Simulation summary

crystal & symmetry & case & method & result \\
\hline
Mg₃Au₂Zn & Cmmm & [010] axis strained uniaxially by -3% & SevenNet-l3i5 (machine-learned potential) & V/N 17.9 Å³/atom \\
Pb2Cd2SSe3 & R3m & - & r²SCAN & calculated minimum vertical band gap 1.489 eV \\
InF3 & R-3c & -1.5% biaxial strain in the (0001) plane & PET-OMat-S (machine-learned potential) & strain energy Es 0.419 meV atom⁻¹; avg. in-plane stress (+ = tension) -0.284 GPa \\
Nb₂IrGe₂ & P4/mbm & - & vdW-DF-cx & density of electronic states g(E) within roughly 0.2 eV on either side of the Fermi level 0.832 states/eV per atom \\